First-principles data

1. intermetallic CoCuSn8 (space group #21): DFT (PBEsol) lowest ω_opt(Γ) (< 0 if imaginary) 42.08 cm^-1
2. Mg2Cd3S3Te2 (space group #160), +0.8% [11-20] uniaxial strain: PET-OMat-S+D3(BJ) (machine-learned potential) lowest ω_opt(Γ) (< 0 if imaginary) 21.12 cm^-1
3. CuTiP2 (space group P4/nmm): MACE-MPA-0 (machine-learned potential) lowest ω_opt(Γ) (< 0 if imaginary) 107.8 cm^-1
4. thallium aluminum phosphide TlAl3P4 (space group #156): DFT-LDA lowest ω_opt(Γ) (< 0 if imaginary) 46.22 cm^-1